First-principles data

Al4Ga2AsPSb4 (P3m1, trigonal), (0001) in-plane biaxial strain of -2.4%
functional: DFT-PBEsol
remark: doubtful: the gap is so narrow that the bands may be crossed or inverted
calculated band gap: 0.1 eV

Mo3WS6Se2 (Pm, monoclinic), +1% uniaxial strain parallel to [010]
functional: r2SCAN+D3(BJ)
calculated smallest direct gap: 1.540 eV